1. Cu7Ni2Te12 (No. 162): r²SCAN+rVV10 ρ 7.71 g/cm^3, decomposition energy (negative if stable) 79 meV atom⁻¹, cohesive energy of the solid 3.31 eV/atom, DOS at the Fermi level 0.55 per eV per atom